Computed values

compound	symmetry	method	result
tetragonal BaCu2As2	I4/mmm	r2SCAN	magnitude of the Cu quadrupole coupling constant 3.39 MHz; highest Cu NQR frequency 1.69 MHz; principal EFG component V_zz at the As site 7.69 ×10²¹ V/m²; arsenic electric field gradient (EFG) asymmetry parameter 0.00; magnitude of the As quadrupole coupling constant 57.8 MHz; highest As NQR frequency 28.9 MHz
tetragonal LaCr4Al8	I4/mmm	r2SCAN	magnitude of the Cr quadrupole coupling constant 11.0 MHz; highest Cr NQR frequency 5.82 MHz
orthorhombic MgVO3	Cmcm	r²SCAN+U	magnitude of the V quadrupole coupling constant 9.82 MHz; highest V NQR frequency 2.10 MHz
orthorhombic LiPd2AgH2	Cmmm	r2SCAN	magnitude of the H quadrupole coupling constant 0.0095 MHz; highest H NQR frequency 0.0071 MHz
BaCuMnTe3	Cmcm	r²SCAN+rVV10	magnitude of the Cu quadrupole coupling constant 2.11 MHz; highest Cu NQR frequency 1.13 MHz; principal EFG component V_zz at the Mn site 1.42 ×10²¹ V/m²; manganese electric field gradient (EFG) asymmetry parameter 0.32; magnitude of the Mn quadrupole coupling constant 11.3 MHz; highest Mn NQR frequency 3.33 MHz
monoclinic KBiP2S6	P21	r2SCAN	magnitude of the Bi quadrupole coupling constant 127 MHz; highest Bi NQR frequency 20.5 MHz
monoclinic RbKAgAs	P21/m	r²SCAN+rVV10	magnitude of the K quadrupole coupling constant 1.42 MHz; highest K NQR frequency 0.751 MHz; principal EFG component V_zz at the Ag site -20.7 ×10²¹ V/m²; silver electric field gradient (EFG) asymmetry parameter 0.18; principal EFG component V_zz at the As site -6.85 ×10²¹ V/m²; arsenic electric field gradient (EFG) asymmetry parameter 0.72
Bi2OS2	Ibam	r²SCAN+rVV10	magnitude of the O quadrupole coupling constant 0.993 MHz; highest O NQR frequency 0.264 MHz; principal EFG component V_zz at the S site 7.02 ×10²¹ V/m²; sulfur electric field gradient (EFG) asymmetry parameter 0.66; magnitude of the S quadrupole coupling constant 11.8 MHz; highest S NQR frequency 6.30 MHz
orthorhombic Ca3SbAs	Pmmn	r²SCAN+rVV10	magnitude of the As quadrupole coupling constant 20.8 MHz; highest As NQR frequency 11.1 MHz
tetragonal CaNiCuP2	I-4m2	r2SCAN	magnitude of the Ni quadrupole coupling constant 4.04 MHz; highest Ni NQR frequency 2.02 MHz; principal EFG component V_zz at the Cu site 0.31 ×10²¹ V/m²; copper electric field gradient (EFG) asymmetry parameter 0.00; magnitude of the Cu quadrupole coupling constant 1.67 MHz; highest Cu NQR frequency 0.833 MHz
tetragonal Mg30MnAlO32	P4/mmm	r²SCAN+U	magnitude of the Al quadrupole coupling constant 11.8 MHz; highest Al NQR frequency 3.55 MHz
monoclinic gallium bismuthide	P21/m	r²SCAN+rVV10	magnitude of the Bi quadrupole coupling constant 195 MHz; highest Bi NQR frequency 31.9 MHz
SrLaPd5Ge2	P4/mmm	r2SCAN	magnitude of the La quadrupole coupling constant 32.4 MHz; highest La NQR frequency 6.95 MHz; principal EFG component V_zz at the Ge site 8.13 ×10²¹ V/m²; germanium electric field gradient (EFG) asymmetry parameter 0.00; magnitude of the Ge quadrupole coupling constant 38.5 MHz; highest Ge NQR frequency 6.42 MHz
hexagonal LaGdH2I4	P-6m2	r²SCAN+rVV10	magnitude of the Gd quadrupole coupling constant 182 MHz; highest Gd NQR frequency 91.2 MHz
monoclinic Sr2CaAl2P4	C2/m	r2SCAN	magnitude of the Ca quadrupole coupling constant 4.02 MHz; highest Ca NQR frequency 0.861 MHz; principal EFG component V_zz at the Al site -2.00 ×10²¹ V/m²; aluminum electric field gradient (EFG) asymmetry parameter 0.28; magnitude of the Al quadrupole coupling constant 7.09 MHz; highest Al NQR frequency 2.09 MHz
orthorhombic LaIrGa	Pnma	r2SCAN	magnitude of the Ga quadrupole coupling constant 15.7 MHz; highest Ga NQR frequency 9.02 MHz